AgAlS2 (101) covered by AgGaS2 (101)
functional: r²SCAN+rVV10
work of separation: 1.35 J/m²
shortest distance across: 2.25 Å
interface dipole: -0.395 eV

Ti3InN (100) covered by Ni3P (110)
functional: r²SCAN+rVV10
work of separation: 3.70 J/m²
shortest distance across: 2.02 Å
contact potential: 1.24 eV

hexagonal CdSe (10-10) covered by BaS3 (100)
functional: r²SCAN+rVV10
work of separation: 0.868 J/m²
shortest distance across: 2.57 Å
interface dipole: -0.412 eV

ZrW2 (100) covered by SmRh (100)
functional: r²SCAN+rVV10
work of separation: 5.34 J/m²
shortest distance across: 2.50 Å
contact potential: 0.559 eV

Ba3SiO5 (110) covered by CaTiO3 (010), fit 2
functional: r²SCAN+rVV10
work of separation: 2.33 J/m²
shortest distance across: 1.80 Å
interface dipole: 2.28 eV

SrN2O6 (111) covered by Ag (111)
functional: r²SCAN+rVV10
remark: this method failed a lab check: work of separation
work of separation: 0.330 J/m²

ZrSi2 (001) covered by ZrTe (10-11)
functional: r²SCAN+rVV10
work of separation: 2.25 J/m²
shortest distance across: 2.61 Å
contact potential: -1.22 eV

InGaSb2 (001) [zincblende (100)] covered by Fe (100)
functional: r²SCAN+rVV10
remark: this method failed a lab check: work of separation
work of separation: 1.99 J/m²